| Crystal | Symmetry | Functional | Shortest distance from Si to its first shell of neighbours [Å] | Longest distance from Si to its first shell of neighbours [Å] |
|---|---|---|---|---|
| Sn3Si4C5Ge2 | Cm, no. 8 | r2SCAN | 1.819 | 2.001 |
| ordered Sn0.5Si0.5Se2 | C2, no. 5 | PBEsol | 2.266 | 2.301 |
| SnGeSi10 | Cm | PBEsol | 2.343 | 2.546 |
| Sn3GeSi2N8 | Pm, no. 6 | PBE | 1.742 | 1.844 |
| Si3CO8 | C2/m, no. 12 | PBE | 1.674 | 1.948 |
| ordered Hf0.125Ti0.875Si | Cm, no. 8 | r2SCAN | 2.364 | 2.807 |
| Ni4Si3Ge | Pm | PBE | 2.280 | 2.750 |
| NiCoRu2Si8 | C2/m, no. 12 | PBE | 2.198 | 2.948 |